vdW-DF-cx gives Al3Ni2 (P4/mmm) a volume per atom of 12.9 A^3/atom.
PBE gives W2Ga3 (P4/m) an E_f of 0.27 eV atom⁻¹.
revTPSS predicts that Ni2Si (P63/mmc) (same cell size and shape as Ni2Ge) has a density of states N(E) averaged over approximately EF ± 0.2 eV of 0.585 states/eV per atom and a maximum spin magnetic moment on a single atom of 0.000 Bohr magnetons.
vdW-DF-cx gives Zr2CN (P4/mmm) (+2.25% uniaxial strain along [100]) a lowest zone-centre optic mode frequency (negative when imaginary) of 208.9 1/cm.